According to r2SCAN meta-GGA, an O atom (bonded to 1 In and 2 Ga; 3.02 Å from the defect) at interstitial H (charge -1; as H on metal; nearest metals Ga at 1.6 Å, Zn at 2.5 Å, Zn at 2.8 Å, Ga at 3.1 Å and Ga at 3.2 Å) in InGaZnO4 (amorphous, quench rate = 270 K/ps) (remark: not checked against measurements; a learned potential made the glass; usually not the lowest form at this charge; without the cell's charged background, about 0.2 eV higher per unit of positive charge; with the core hole its sign may differ) has an initial-state O 1s core-level binding energy shift relative to the O average in the defect-free film of -0.34 eV and an initial-state chemical shift of the O 1s XPS binding energy from the same atom's defect-free value of 0.02 eV.